VSeSN3Cl2 [P-1]; optB88-vdW (remark: doubtful: it includes the strain energy of another functional's geometry); formation energy referenced to the P-1 phases of VS2N3Cl2 and VSe2N3Cl2 -16.61 meV per atom